First-principles data

| Crystal | Case | Theory | Remark | Longitudinal sound speed along c at open circuit [km/s] |
|---|---|---|---|---|
| wurtzite AlN with 16.7% Gd on the cation sublattice | (0001)-oriented film at +1% biaxial strain, single Al$_{40}$Gd$_{8}$N$_{48}$ special quasirandom structure | r2SCAN+rVV10 | not checked against measurements | 8.41 |